Q: What does GLLB-SC give for B2PAs (P-4m2)?
A: The theoretical smallest direct gap is 1.815 eV.